Computed values

Ga-doped tetragonal (P42/nmc) ZrO$_{2}$ with Ga on 6.25% of cation sites and compensating vacancies on 1.56% of O sites, epitaxially strained to the (111) plane of the polar phase at +1% biaxial strain, in its own lowest-energy orientation, single Zr$_{30}$Ga$_{2}$O$_{63}$ SQS
functional: r²SCAN+rVV10
density ρ: 5.968 g/cm³
effective polar phonon frequency: 200 cm^-1

Hf$_{0.5}$Zr$_{0.5}$O$_{2}$:Sc (6.25 cat%) in the monoclinic P21/c phase with compensating V_O on 1.56% of sites, epitaxially strained to the (001) plane of the polar phase at +1% biaxial strain, in its own lowest-energy orientation, single Hf$_{15}$Zr$_{15}$Sc$_{2}$O$_{63}$ SQS
functional: r²SCAN+rVV10
density ρ: 7.670 g/cm³
effective polar phonon frequency: 339 cm^-1

ZrO$_{2}$ with the monoclinic P21/c structure and 25% cationic substitution by Ti, stress-free, Zr$_{24}$Ti$_{8}$O$_{64}$ SQS supercell, one configuration
functional: r²SCAN+rVV10
density ρ: 5.531 g/cm³
effective polar phonon frequency: 326 cm^-1

solid In(C9H11F6N2O)(Me)2 (C9H11F6N2O has SMILES CN(C)CCN=C(C=C([O-])C(F)(F)F)C(F)(F)F), molecular crystal, P21/c, Z = 4 (primitive cell), ordered model of the disordered structure
functional: rev-vdW-DF2
density ρ: 1.809 g/cm³
unique-axis length: 10.987 angstrom
Γ-point frequency of the lowest optical branch: 10 cm^-1

Al3Hf (I4/mmm), randomly placed Al atoms on Hf sites, D022 structure, 6.2 per 100 lattice sites, or 25% of the Hf sites
functional: DFT-PBEsol
density ρ: 5.46 g/cm³
(V − V$_{perfect}$)/V$_{perfect}$ at equal number of lattice sites (uncertainty ≥ 0.5 pp): -0.6 %

solid W(C4H6F3O)4O (C4H6F3O has SMILES CC(C)([O-])C(F)(F)F), 2 formula units per primitive cell of the C2/c molecular crystal
functional: rev-vdW-DF2
density ρ: 2.043 g/cm³
unique-axis length: 5.944 angstrom

Rh$_{20}$Si$_{80}$ with an amorphous structure, rapidly cooled from the liquid state
functional: DFT-PBEsol
remark: a learned potential made the glass
density (ρ): 4.42 g/cm³

Ge-doped, O-deficient polar orthorhombic Pca2_1 Hf$_{0.5}$Zr$_{0.5}$O$_{2}$ with Ge on 6.25% of cation sites and uncompensated vacancies on 1.56% of O sites, stress-free, Hf$_{15}$Zr$_{15}$Ge$_{2}$O$_{63}$ SQS supercell, one configuration
functional: r²SCAN+rVV10
density ρ: 8.049 g/cm³
effective polar phonon frequency: 298 cm^-1

Be-Sn co-doped wurtzite AlN with 16.7% Be and 16.7% Sn on the cation sites, stress-free, Al$_{32}$Be$_{8}$Sn$_{8}$N$_{48}$ SQS supercell, one configuration
functional: r²SCAN+rVV10
density ρ: 4.158 g/cm³
effective frequency of polar phonons polarized perpendicular to c: 592 cm^-1
c-axis effective polar phonon wavenumber: 551 cm^-1

Zn-Si co-doped wurtzite GaN with 8.33% Zn and 8.33% Si on the cation sites, film orientation (0001), 0% biaxial strain, Ga$_{40}$Zn$_{4}$Si$_{4}$N$_{48}$ simulation cell, one quasi-random structure
functional: r²SCAN+rVV10
density ρ: 5.941 g/cm³
effective frequency of polar phonons polarized perpendicular to c: 551 cm^-1
c-axis effective polar phonon wavenumber: 528 cm^-1

Pd$_{2}$Si (P-62m), vacancies created by randomly removing Si atoms, concentration 10% on the silicon sublattice, 3.2 per 100 sites overall
functional: DFT-PBEsol
remark: many defects may have changed form on relaxing
density ρ: 9.65 g/cm³
(V − V$_{perfect}$)/V$_{perfect}$ at equal number of lattice sites (uncertainty ≥ 0.5 pp): -1.5 %

Hf$_{0.5}$Zr$_{0.5}$O$_{2}$:Y (12.5 cat%) in the monoclinic P21/c phase with compensating V_O on 3.12% of sites, epitaxially strained to the (111) plane of the polar phase at +2% biaxial strain, in its own lowest-energy orientation, single Hf$_{14}$Zr$_{14}$Y$_{4}$O$_{62}$ SQS
functional: r²SCAN+rVV10
density ρ: 7.744 g/cm³
effective polar phonon frequency: 332 cm^-1

Al$_{3}$Sc (Pm-3m), H atoms randomly occupying interstitial sites, 5.8 for every 100 lattice sites, starting position chosen with an ML potential
functional: DFT-PBEsol
remark: the interstitials may not be on their most stable site
density ρ: 3.06 g/cm³
(V − V$_{perfect}$)/V$_{perfect}$ at equal number of lattice sites (uncertainty ≥ 0.5 pp): 1.1 %

Gd-doped polar orthorhombic HfO$_{2}$ (Pca2₁) with Gd on 12.5% of cation sites and charge-compensating vacancies on 3.12% of O sites, stress-free, Hf$_{28}$Gd$_{4}$O$_{62}$ SQS supercell, one configuration
functional: r²SCAN+rVV10
density ρ: 10.083 g/cm³
effective polar phonon frequency: 289 cm^-1

MoSi$_{2}$ (I4/mmm), antisite mixing between the sublattices, S$_{LRO}$ = 0.50, versus 1 for the ordered crystal and 0 for random site occupancy
functional: DFT-PBEsol
remark: the lattice partly rebuilt itself on relaxing; a cell changed shape, which a film might not allow
density ρ: 5.95 g/cm³
(V − V$_{perfect}$)/V$_{perfect}$ at equal number of lattice sites (uncertainty ≥ 0.5 pp): 6.7 %

NbSi$_{2}$ (P6$_{2}$22), random distribution of Nb on the Si sublattice, concentration 9% on the silicon sublattice, 5.8 per 100 sites overall
functional: DFT-PBEsol
density ρ: 5.97 g/cm³
(V − V$_{perfect}$)/V$_{perfect}$ at equal number of lattice sites (uncertainty ≥ 0.5 pp): 3.0 %